Simulation summary

SnTl₂Cl₂F₄ (C2/m)
functional: r²SCAN+rVV10
atomic volume: 20.3 A^3/atom

Hf4NiGe (I422)
functional: r2SCAN
Drude plasma energy ħΩ_p: 3.10 eV
vF,rms: 2.32 ×10⁵ m/s
resistivity–mean free path product (ρλ): 13.6 ×10⁻¹⁶ Ω m²
ħω_p,min: 2.60 eV
maximum plasma frequency: 3.91 eV
resistivity–mean free path product along the best axis: 10.4 ×10⁻¹⁶ Ω m²

Rb2PaNp3O12 (P1)
functional: r2SCAN
nearest-neighbour Np–O distance: 1.93 Å
nearest-neighbour Pa–O distance: 2.10 Å
nearest-neighbour Rb–O distance: 2.94 Å

PtMn₂Sr₈N₈ (C2/m)
functional: r2SCAN
nearest-neighbour Mn–N distance: 1.72 Å
nearest-neighbour Pt–N distance: 1.99 Å
nearest-neighbour Sr–N distance: 2.50 Å

ZnY₆Sb₂ (P6̄2m)
functional: r²SCAN+rVV10
average net Bader charge per Y atom: 1.18 e
average net Bader charge per Zn atom: -2.62 e
average net Bader charge per Sb atom: -2.24 e

NbFeMn₂O₆ (R3)
functional: r²SCAN+U
conduction-band effective mass parallel to the ab plane: 23 m_e

La6C2O2N (C2/m)
functional: r2SCAN
shear modulus of elasticity: 47.7 GPa
Young's modulus E: 120 GPa
Poisson coefficient: 0.26
crystallographic density Dx: 6.59 g/cc
hydrostatic bulk modulus: 84.8 GPa
universal elastic anisotropy index: 0.04

MnMgP (P4/nmm)
functional: r2SCAN
magnesium electric field gradient (Vzz): -1.52 ×10²¹ V/m²
ηQ(Mg): 0.10
Mg quadrupolar coupling constant CQ (absolute value): 7.33 MHz
frequency of the uppermost Mg NQR line: 2.19 MHz
manganese electric field gradient (Vzz): 2.57 ×10²¹ V/m²
ηQ(Mn): 0.26

AcNaK₂Cl₆ (P2₁/c)
functional: r²SCAN+rVV10
potassium electric field gradient (Vzz): -1.03 ×10²¹ V/m²
ηQ(K): 0.79
K quadrupolar coupling constant CQ (absolute value): 1.51 MHz
frequency of the uppermost K NQR line: 0.827 MHz
sodium electric field gradient (Vzz): 0.167 ×10²¹ V/m²
ηQ(Na): 0.35

SrBa₂TeO₆ (R3̄)
functional: r²SCAN shifted to the HSE06 gap
refractive index in the long-wavelength limit: 1.87
electronic dielectric constant: 3.49
refractive index at a wavelength of 589 nm: 1.90
birefringence in the long-wavelength limit: 0.012
optical birefringence at 589 nm: 0.013
Abbe's number: 47

C₅H₇NO₅S (P2₁/c)
functional: r²SCAN+rVV10
calculated minimum direct band gap: 4.22 eV

VMnK₂F₆ (Fm3̄m)
functional: r²SCAN+U
average QTAIM atomic volume of K: 18.8 Å3
average QTAIM atomic volume of Mn: 9.5 Å3
average QTAIM atomic volume of V: 9.9 Å3
average QTAIM atomic volume of F: 14.5 Å3